formula, space group, case, theory, remark, defect formation energy [eV]
Ge3Si4, Cm, "neutral Si vacancy (site 5 of 8), 42-atom cell, Si-rich", DFT-PBEsol, doubtful: it includes the strain energy of another functional's geometry, 2.81